4H-silicon carbide, arsenic–boron defect pair (As_Si–B_C), ground-state structure at each charge state q by HSE06 (remark: not checked against measurements) -> relaxation volume ΔV_rel of the 0 charge state 6.7 Å^3, biaxial strain coefficient of the formation energy, (001) plane, tensile strain positive, charge state q = 0 -172 meV/%, minimum ∂E_form/∂ε over orientations, uniaxial tension along [100] with lateral relaxation, charge state 0 -71 meV/%, highest slope of formation energy vs. tensile strain among defect orientations, uniaxial stress along [100], charge 0 -66 meV/%
α-alumina in R-3c, No. 167, gold interstitial (Au_i), ground-state configuration along the migration path by r2SCAN (remark: not checked against measurements) -> relaxation volume for q = +1, E_F at the VBM 24.5 Å^3, charge-state +1 relaxation volume, Fermi level pinned to the conduction band edge 32.4 Å^3